Compound, Symmetry, Theory, Volume [Å³/atom]
Pd2CuAu3, "Cmmm, No. 65", DFT (r2SCAN), 15.7